When AgIn2BiS2 (I-4m2) is calculated with DFT (PBEsol), the bulk elastic modulus is 50 GPa.

When Rb2CuBi (Cmcm) is calculated with MACE-MPA-0 (machine-learned potential), the mean atomic volume is 39.0 Å^3/atom.